At the MACE-MPA-0 (machine-learned potential) level, HfZr<sub>2</sub>TaO<sub>8</sub> (space group I-42m) (remark: doubtful: the cell and its end members may not have kept one structure) shows a ΔH<sub>mix</sub> relative to HfZr<sub>3</sub>O<sub>8</sub> (I-42m) and HfTa<sub>3</sub>O<sub>8</sub> (I-42m) of -62.64 meV per atom.